lutetium borate in No. 144 by DFT-r2SCAN => computed minimum direct energy gap 6.03 eV
InF₃(011̄2) covered by BiO₂(100) by r2SCAN+rVV10 with HSE06 band edges => ΔE_v (BiO₂ relative to InF₃) 5.75 eV, ΔE_c (BiO₂ relative to InF₃) 1.62 eV